formula  symmetry  system  method  remark  result
HfC  Fm-3m, no. 225  Mn impurity, chemical-potential range limited by precipitation of the pure elements or by vacancies forming spontaneously, without other compounds as competing phases  optB86b-vdW on r2SCAN geometries  not checked against measurements  equilibrium activation energy of diffusion as an interstitial, from its most stable site (Hf-rich) 4.47 eV; equilibrium activation energy of diffusion as an interstitial, from its most stable site (C-rich) 5.89 eV
bixbyite In2O3  Ia-3  N on O's site, charge +2, spin 1/2, about C1 symmetry, nucleus: In with 5 O at 2.14 to 2.19 Å and 1 N at 2.29 Å, 2.29 Å from the atom with the most spin  PBEsol on HSE06 geometries  the isotropic part lacks core polarization  isotropic ¹¹⁵In hyperfine coupling a -103 MHz; axial ¹¹⁵In hyperfine coupling b (A∥ = a + 2b) 2.68 MHz
the aqueous conversion of [Cu(C4H4O5)(H2O)3]⁻ (roughly seesaw, singlet, ligand bound by 1 carboxyl O, protonated at alcohol O) to [Cu(C4H4O5)(H2O)]⁻ (T-shaped, singlet, ligand bound by 1 alcohol OH and 1 carboxyl O, protonated at coordinated alcohol O)  -  balanced by liquid water; ligand, in any protonation state: L-malate  ωB97M-V/SMD//B3LYP-D4 with no outer waters  not checked against measurements  standard Gibbs energy change at 25 °C -10.1 kJ/mol
amorphous In-Ga-Zn oxide (In:Ga:Zn = 1:1:2)  -  H atom (of a hydroxyl; nearest O at 0.995 and 1.73 Å; its O has Zn at 2.09 Å (which has 4 O), In at 2.16 Å (6 O), In at 2.32 Å (5 O)) at interstitial H (charge +1; as a hydroxyl; nearest metals Zn at 2.5 Å, Zn at 2.5 Å, In at 2.7 Å, In at 2.7 Å and In at 2.7 Å)  HSE06 on r2SCAN geometries  such values missed their lab check, which had only other elements; a learned potential made the glass; includes a lasting rearrangement of the glass  quadrupole coupling C_Q of ²H 0.204 MHz; field-gradient asymmetry η 0.07
Si(100)(2×1) with two Br atoms per dimer (one on each Si)  -  etch step (*Si)2(*SiBr)SiBr + HF(g) → (*Si)2SiBrF + *SiHBr (HF breaking the Si-Si dimer bond), simulation cell of 1.18 nm²  HSE06-D3(BJ)//r2SCAN+rVV10  r2SCAN+rVV10 missed its lab check on barriers  activation barrier (from the adsorbed state) 2.00 eV; transition-state energy (relative to the separated reactants) 1.88 eV; reverse barrier 1.98 eV; overall barrier (largest rise from any state to a later one) 2.00 eV
amorphous InGaZnO_x (In/Ga/Zn molar ratio 5/1/6)  -  Zn atom (bonded to 4 O; 3.79 Å from the defect) at an O vacancy with one H 2.5 Å away (charge -1; as H on metal; the missing O was bonded to 3 In; the metals nearest to the vacant site are In at 1.9 Å, In at 2.2 Å, In at 2.4 Å, In at 2.5 Å and Ga at 3.6 Å)  DFT (r2SCAN)  not checked against measurements; a learned potential made the glass; it may ionize in a larger cell; metals trap two of the electrons, and in HSE06 such forms are almost never as stable as charge +1; includes a lasting rearrangement of the glass; without the cell's charged background, about 0.2 eV higher per unit of positive charge; with the core hole its sign may differ  initial-state Zn 1s binding-energy shift (relative to its element's mean in the defect-free film) -0.23 eV; initial-state Zn 1s binding-energy shift (relative to the same atom without the defect) -0.22 eV
monoclinic HfO2  P2_1/c, no. 14  Mg_Hf–C_O complex, S = 1/2 center of charge +1 and roughly C1 symmetry, on the O site coordinated by 3 Hf at 2.08 Å on average  hybrid DFT (HSE06)  -  net spin on all the C atoms 0.60 electrons; net spin on all the Hf atoms 0.06 electrons; net spin on all the Mg atoms 0.05 electrons; net spin on all the O atoms 0.29 electrons
Ru(0001) with no preadsorbed species  -  band of the bend of CH bonded to two C and two Ru (mixed with the bend of CH bonded to two C and Ru; the higher in wavenumber of 2 such; one mode per cell) at the reacting site before the step C5H5* → C5H4* + H* (earlier: Cp is adsorbed alone), in-plane cell area of 1.0 nm²  rev-vdW-DF2  such values missed their lab check in r2SCAN+rVV10  harmonic wavenumber 875 cm-1
reactant complex of the gas-phase abstraction Hf(N(CH3)2)3Cp + CH3 → Hf(CH3NCH2)(N(CH3)2)2Cp + CH4  -  doublet state  r2SCAN-D4//ωB97X-D3(BJ)  not checked against measurements  enthalpy at 298 K relative to the separated reactants -7.0 kJ/mol
O interstitial near the amorphous HfO2/monolayer WS2 interface  -  0.1 Å into the monolayer WS2 from interface 1, bonded to 1 S at charge 0, bonded to 1 H + 1 Hf at charge -2  HSE06+D3(BJ)  one site in one model; this method missed its lab check  isotropic W-183 hyperfine coupling of the atom with the most spin (charge state -1) 39.7 MHz
SiClF3* → SiClF2* + F* on the Mo/Si-terminated (110) surface of tetragonal MoSi2  -  -  r2SCAN+rVV10//rev-vdW-DF2  not checked against measurements  reaction energy (each species adsorbed separately) -0.44 eV
silicon nitride wet-etch step in which aqueous H3O⁺ breaks the Si-N bond of the model cluster Si(OH)3-NHSi(NH2)3 by acid hydrolysis  -  3 additional explicit water molecules, 1 M etchant, associative mechanism  LC-ωPBE-D3(BJ)/SMD//B3LYP-D4  this method missed its lab check  Gibbs energy of the reactant complex relative to the separated reactants (25 °C) -21.9 kJ/mol; Gibbs energy of the first transition state relative to the separated reactants (Si-O forms, 25 °C) 32.0 kJ/mol; Gibbs energy of the first intermediate relative to the separated reactants (adduct, 25 °C) 12.4 kJ/mol; Gibbs energy of the second transition state relative to the separated reactants (H transfer, 25 °C) 20.8 kJ/mol; Gibbs energy of the second intermediate relative to the separated reactants (adduct, 25 °C) -8.3 kJ/mol; Gibbs energy of the third transition state relative to the separated reactants (Si-N breaks, 25 °C) 0.3 kJ/mol
Si2CN4  Aea2, no. 41  Rh_C center  r2SCAN with HSE06 band edges  a further charge may be stable; a charge may not be stable; the carriers may be the host's own  lowest stable charge -4 e
NH2O⁻ attack on cluster-modeled low-k organosilicate (Si(OH)2F-CH3) in water with Si-C bond rupture  -  3 additional explicit water molecules, 1 M etchant, associative mechanism  LC-ωPBE-D3(BJ)/SMD//B3LYP-D4  this method missed its lab check  Gibbs energy of the reactant complex relative to the separated reactants (25 °C) -27.9 kJ/mol; Gibbs energy of the first transition state relative to the separated reactants (Si-O forms, 25 °C) 18.1 kJ/mol; Gibbs energy of the first intermediate relative to the separated reactants (adduct, 25 °C) -8.9 kJ/mol; Gibbs energy of the second transition state relative to the separated reactants (Si-O forms and H transfer, 25 °C) 71.8 kJ/mol; Gibbs energy of the second intermediate relative to the separated reactants (adduct, 25 °C) 58.1 kJ/mol; Gibbs energy of the third transition state relative to the separated reactants (Si-C breaks and H transfer, 25 °C) 119.9 kJ/mol
amorphous In-Ga oxide (In:Ga = 1:5)  -  O atom (bonded to 1 In and 2 Ga at 1.82 to 2.21 Å) (the highest in coupling of 3 such), defect-free, quenched sample 6  r2SCAN with semicore states  such values missed their lab check; a learned potential made the glass  quadrupole coupling C_Q of ¹⁷O 6.08 MHz
clean GaAs(110)  -  O atom (bonded to C and Si; one of 2 alike) of intact adsorbed Si(OEt)4, adsorbed at an areal density of 0.74/nm²  PBEsol ΔSCF on r2SCAN+rVV10 geometries  its lab check passed, but had no case like this  core-level O 1s binding energy (from the vacuum level of the adsorbate-free surface, calibrated to one measured line) 537.86 eV